Q: What does r2SCAN give for ZrNb3C3 (space group R3m)?
A: The wavenumber of the lowest-lying optical phonon at the Brillouin zone centre (negative if imaginary) is 61.73 cm⁻¹.

Task: estimate the PET-OMAD-S (machine-learned potential) result for chalcopyrite ZnGeSb2 (space group I-42d) (-1.5% biaxial strain in the (001) plane).
Answer: wavenumber of the lowest-lying optical phonon at the Brillouin zone centre (negative if imaginary) 49.44 cm⁻¹